Calculated properties

AlZr₂N [R-3m] by HSE06 → volume 16.2 Å³ per atom
In₃GaAs₄ [P2/m], pressure: 1.5 GPa by r2SCAN → volume 21.8 Å³ per atom
In₂CoSr [Cmcm] by LDA → volume 21.4 Å³ per atom
TeSbBr [P3m1] by PET-OMat-S+D3(BJ) (machine-learned potential) → volume 32.4 Å³ per atom